Q: What does transition-state theory on rev-vdW-DF2//r²SCAN+rVV10 give for the reaction O-Si(nPr)Cl2* + H2O → O-SiCl2(OH)* + C3H8 (co-reactant's ligand exchange; following O-H* + Si(nPr)Cl3 → O-Si(nPr)Cl2* + HCl; the grafted Si is bonded to one O of the surface) on hydroxylated (101) surface of α-cristobalite SiO2, 4.9 OH nm⁻², all single silanols (1.63 nm² cell) (remark: r2SCAN+rVV10 missed its lab check on barriers; a higher saddle may lie on the way)?
A: The log10 of the rate of crossing the barrier in s⁻¹ (from the gas at 1 Torr, per free site, 100 °C) is -18.7, the log10 of the rate of crossing the barrier in s⁻¹ (from the gas at 1 Torr, per free site, 200 °C) is -14.5, the log10 of the rate of crossing the barrier in s⁻¹ (from the gas at 1 Torr, per free site, 300 °C) is -11.7, the log10 of the rate of crossing the barrier in s⁻¹ (from the gas at 1 Torr, per free site, 400 °C) is -9.8, the log10 of the rate constant of crossing the barrier in s⁻¹ (from the adsorbed state, 100 °C) is -16.8 and the log10 of the rate constant of crossing the barrier in s⁻¹ (from the adsorbed state, 200 °C) is -10.8.

Task: estimate the transition-state theory on HSE06-D3(BJ)//r²SCAN+rVV10 with a ωB97M-V cluster correction result for the etch step (*Si)2(*SiH)Si(NH2) + HF(g) → (*Si)2(*SiH)SiF + NH3(g) (HF replacing NH2) on (2×1)-reconstructed Si(100) surface with one NH2/H pair on every dimer and all NH2 on the same side of the row (1.18 nm² cell) (remark: r2SCAN+rVV10 missed its lab check on barriers).
Answer: log10 of the rate of crossing the barrier in s⁻¹ (from the gas at 1 Torr, per free site, 250 °C) 4.0, log10 of the rate of crossing the barrier in s⁻¹ (from the gas at 1 Torr, per free site, 600 °C) 3.2, log10 of the rate constant of crossing the barrier in s⁻¹ (from the adsorbed state, 25 °C) 5.1, log10 of the rate constant of crossing the barrier in s⁻¹ (from the adsorbed state, 250 °C) 8.2 and log10 of the rate constant of crossing the barrier in s⁻¹ (from the adsorbed state, 600 °C) 9.9

Q: What does transition-state theory on RPBE//r²SCAN+rVV10 give for the reaction GeH4(g) → GeH3* + H* (dissociative adsorption) at two bonded surface atoms (bare Ge and bare Ge) on otherwise H-covered Si(110) (1.25 nm² cell) (remark: r2SCAN+rVV10 missed its lab check on barriers)?
A: The log10 of the rate of crossing the barrier in s⁻¹ (from the gas at 1 Torr, per free site, 400 °C) is -4.7, the log10 of the rate of crossing the barrier in s⁻¹ (from the gas at 1 Torr, per free site, 600 °C) is -2.9, the log10 of the rate of crossing the barrier in s⁻¹ (from the gas at 1 Torr, per free site, 800 °C) is -1.7 and the log10 of the rate of crossing the barrier in s⁻¹ (from the gas at 1 Torr, per free site, 1000 °C) is -0.8.

Q: What does transition-state theory on RPBE//r²SCAN+rVV10 give for the reaction N-H* + WF6 → N-WF5* + HF (first ligand exchange) on NH2/NH-terminated β-Si3N4(0001) (6.0 NH2 nm⁻², 6.0 NH nm⁻²) (1.50 nm² cell) (remark: r2SCAN+rVV10 missed its lab check on barriers; other bonds change too)?
A: The log10 of the rate of crossing the barrier in s⁻¹ (from the gas at 1 Torr, per free site, 100 °C) is -15.6, the log10 of the rate of crossing the barrier in s⁻¹ (from the gas at 1 Torr, per free site, 200 °C) is -12.2, the log10 of the rate of crossing the barrier in s⁻¹ (from the gas at 1 Torr, per free site, 300 °C) is -10.0 and the log10 of the rate of crossing the barrier in s⁻¹ (from the gas at 1 Torr, per free site, 400 °C) is -8.4.

Q: What does transition-state theory on rev-vdW-DF2//r²SCAN+rVV10 give for the reaction Zn(CH3)2(g) → ZnCH3* + CH3* (dissociative adsorption; ZnCH3 goes to the Ga atom and CH3 to the As atom) at the two atoms of one dimer (bare Ga and bare As) on GaAs (001) (clean, c(4x4) alpha phase) (the dimer is the middle one of its block, 1.28 nm² cell) (remark: r2SCAN+rVV10 missed its lab check on barriers; a barrierless path may exist; a lower path may exist)?
A: The log10 of the rate of crossing the barrier in s⁻¹ (from the gas at 1 Torr, per free site, 400 °C) is -0.7, the log10 of the rate of crossing the barrier in s⁻¹ (from the gas at 1 Torr, per free site, 550 °C) is -0.1, the log10 of the rate of crossing the barrier in s⁻¹ (from the gas at 1 Torr, per free site, 700 °C) is 0.3, the log10 of the rate constant of crossing the barrier in s⁻¹ (from the adsorbed state, 400 °C) is 7.7, the log10 of the rate constant of crossing the barrier in s⁻¹ (from the adsorbed state, 550 °C) is 8.5 and the log10 of the rate constant of crossing the barrier in s⁻¹ (from the adsorbed state, 700 °C) is 9.0.

Q: What does transition-state theory on ωB97M-V//r²SCAN+rVV10 give for the ligand transfer F* + SiHCl(CH3)2 → Cl* + SiHF(CH3)2, which hands Cl to a top Al atom (originally bonded to 5 F) on five-coordinate site of α-AlF3(01-12) (1.92 nm² cell) (remark: r2SCAN+rVV10 missed its lab check on barriers; the products lie above the transition state)?
A: The log10 of the rate of crossing the barrier in s⁻¹ (from the gas at 1 Torr, per free site, 250 °C) is 4.1, the log10 of the rate of crossing the barrier in s⁻¹ (from the gas at 1 Torr, per free site, 350 °C) is 3.5, the log10 of the rate constant of crossing the barrier in s⁻¹ (from the adsorbed state, 150 °C) is 5.1, the log10 of the rate constant of crossing the barrier in s⁻¹ (from the adsorbed state, 250 °C) is 6.4 and the log10 of the rate constant of crossing the barrier in s⁻¹ (from the adsorbed state, 350 °C) is 7.3.

Q: What does transition-state theory on rev-vdW-DF2//r²SCAN+rVV10 give for the reaction O-Ti(OiPr)3* + H2O → O-Ti(OH)(OiPr)2* + iPrOH (co-reactant's ligand exchange; following O-H* + Ti(OiPr)4 → O-Ti(OiPr)3* + iPrOH; the grafted Ti is bonded to one O and one OH of the surface) on amorphous InGaZnO4 surface with an OH density of 6.9 nm⁻² (1.16 nm² cell) (remark: r2SCAN+rVV10 missed its lab check on barriers; one patch of a glass that a learned potential made; the products lie above the transition state)?
A: The log10 of the rate of crossing the barrier in s⁻¹ (from the gas at 1 Torr, per free site, 200 °C) is 2.8, the log10 of the rate of crossing the barrier in s⁻¹ (from the gas at 1 Torr, per free site, 300 °C) is 2.6, the log10 of the rate of crossing the barrier in s⁻¹ (from the gas at 1 Torr, per free site, 400 °C) is 2.6, the log10 of the rate constant of crossing the barrier in s⁻¹ (from the adsorbed state, 100 °C) is 1.6, the log10 of the rate constant of crossing the barrier in s⁻¹ (from the adsorbed state, 200 °C) is 3.9 and the log10 of the rate constant of crossing the barrier in s⁻¹ (from the adsorbed state, 300 °C) is 5.4.

Q: What does transition-state theory on HSE06-D3(BJ)//r²SCAN+rVV10 give for the etch step (*Ge)(*GeH)2GeH + H2O(g) → (*Ge)(*GeH)2Ge(OH) + H2(g) (H2O replacing H) on H-Ge(110) surface with each top Ge atom singly terminated (1.36 nm² cell) (remark: r2SCAN+rVV10 missed its lab check on barriers)?
A: The log10 of the rate of crossing the barrier in s⁻¹ (from the gas at 1 Torr, per free site, 25 °C) is -25.6, the log10 of the rate of crossing the barrier in s⁻¹ (from the gas at 1 Torr, per free site, 250 °C) is -13.5, the log10 of the rate of crossing the barrier in s⁻¹ (from the gas at 1 Torr, per free site, 600 °C) is -6.9 and the log10 of the rate constant of crossing the barrier in s⁻¹ (from the adsorbed state, 25 °C) is -19.2.

Q: What does transition-state theory on HSE06-D3(BJ)//r²SCAN+rVV10 with a CCSD(T) cluster correction give for the reaction NH2(g) + H* → NH3(g) (abstraction by a radical) at a surface Si atom on H-terminated 4H-SiC(0001) (0.98 nm² cell) (remark: r2SCAN+rVV10 missed its lab check on barriers)?
A: The log10 of the rate of crossing the barrier in s⁻¹ (from the gas at 1 Torr, per free site, 1100 °C) is 3.7, the log10 of the rate of crossing the barrier in s⁻¹ (from the gas at 1 Torr, per free site, 1350 °C) is 3.9 and the log10 of the rate of crossing the barrier in s⁻¹ (from the gas at 1 Torr, per free site, 1600 °C) is 4.0.

Q: What does transition-state theory on HSE06-D3(BJ)//r²SCAN+rVV10 give for the etch step HCl(g) → Cl (on 1 Mo) + H (on 2 Mo) (HCl splitting its H-Cl bond, starting over Mo and S) on monolayer MoS2, with one top S in 16 missing (1.40 nm² cell) (remark: not checked against measurements)?
A: The log10 of the rate of crossing the barrier in s⁻¹ (from the gas at 1 Torr, per free site, 25 °C) is -3.4, the log10 of the rate of crossing the barrier in s⁻¹ (from the gas at 1 Torr, per free site, 250 °C) is -0.7, the log10 of the rate of crossing the barrier in s⁻¹ (from the gas at 1 Torr, per free site, 600 °C) is 0.9, the log10 of the rate constant of crossing the barrier in s⁻¹ (from the adsorbed state, 25 °C) is 0.3, the log10 of the rate constant of crossing the barrier in s⁻¹ (from the adsorbed state, 250 °C) is 5.2 and the log10 of the rate constant of crossing the barrier in s⁻¹ (from the adsorbed state, 600 °C) is 7.8.

Q: What does transition-state theory on r²SCAN+rVV10 give for the etch step *Hf + *OH + HI(g) → *Hf-I + H2O(g) (HI turning OH into H2O) on hydroxylated m-HfO2(001) [7.6 bridging OH nm⁻²] (1.06 nm² cell) (remark: not checked against measurements; a barrierless path may exist; the products lie above the transition state)?
A: The log10 of the rate of crossing the barrier in s⁻¹ (from the gas at 1 Torr, per free site, 600 °C) is 4.3, the log10 of the rate constant of crossing the barrier in s⁻¹ (from the adsorbed state, 25 °C) is 10.3, the log10 of the rate constant of crossing the barrier in s⁻¹ (from the adsorbed state, 250 °C) is 11.0 and the log10 of the rate constant of crossing the barrier in s⁻¹ (from the adsorbed state, 600 °C) is 11.3.

Q: What does transition-state theory on HSE06-D3(BJ)//r²SCAN+rVV10 give for the reaction SiH3CH3(g) → SiH2CH3* + H* (dissociative adsorption; SiH2CH3 goes to the Sb atom and H to the Si atom) at the two atoms of one dimer (bare Si and bare Sb) on clean Si(001)-(2×1) (2.36 nm² cell) (remark: r2SCAN+rVV10 missed its lab check on barriers; its electronic state is in doubt)?
A: The log10 of the rate of crossing the barrier in s⁻¹ (from the gas at 1 Torr, per free site, 400 °C) is -0.3, the log10 of the rate of crossing the barrier in s⁻¹ (from the gas at 1 Torr, per free site, 600 °C) is 0.3, the log10 of the rate of crossing the barrier in s⁻¹ (from the gas at 1 Torr, per free site, 800 °C) is 0.7, the log10 of the rate of crossing the barrier in s⁻¹ (from the gas at 1 Torr, per free site, 1000 °C) is 1.0, the log10 of the rate constant of crossing the barrier in s⁻¹ (from the adsorbed state, 400 °C) is 6.9 and the log10 of the rate constant of crossing the barrier in s⁻¹ (from the adsorbed state, 600 °C) is 8.1.

Task: estimate the transition-state theory on RPBE//r²SCAN+rVV10 result for the reaction SiH2Cl2(g) → SiHCl2* + H* (dissociative adsorption) at the two atoms of one dimer (bare Si and bare Si) on clean, fully strained Si0.75Ge0.25(001)-2×1, lattice-matched in plane to Si (strain −1.0%) (2.36 nm² cell) (remark: r2SCAN+rVV10 missed its lab check on barriers; one random arrangement of the alloy).
Answer: log10 of the rate of crossing the barrier in s⁻¹ (from the gas at 1 Torr, per free site, 400 °C) -3.4, log10 of the rate of crossing the barrier in s⁻¹ (from the gas at 1 Torr, per free site, 600 °C) -2.2, log10 of the rate of crossing the barrier in s⁻¹ (from the gas at 1 Torr, per free site, 800 °C) -1.4 and log10 of the rate of crossing the barrier in s⁻¹ (from the gas at 1 Torr, per free site, 1000 °C) -0.9

Task: estimate the transition-state theory on ωB97M-V//r²SCAN+rVV10 result for the reaction N-AlMe(OiPr)* + NH3 → N-Al(NH2)(OiPr)* + CH4 (co-reactant's ligand exchange; following N-H* + AlMe2(OiPr) → N-AlMe(OiPr)* + CH4; the grafted Al is bonded to one N and one NH2 of the surface) on AlN(10-10) with NH2 on every surface Al and H on every surface N, one per atom (0.93 nm² cell) (remark: r2SCAN+rVV10 missed its lab check on barriers; a lower path may exist).
Answer: log10 of the rate of crossing the barrier in s⁻¹ (from the gas at 1 Torr, per free site, 100 °C) -22.0, log10 of the rate of crossing the barrier in s⁻¹ (from the gas at 1 Torr, per free site, 200 °C) -16.6, log10 of the rate of crossing the barrier in s⁻¹ (from the gas at 1 Torr, per free site, 300 °C) -13.0, log10 of the rate of crossing the barrier in s⁻¹ (from the gas at 1 Torr, per free site, 400 °C) -10.5, log10 of the rate constant of crossing the barrier in s⁻¹ (from the adsorbed state, 100 °C) -16.7 and log10 of the rate constant of crossing the barrier in s⁻¹ (from the adsorbed state, 200 °C) -10.4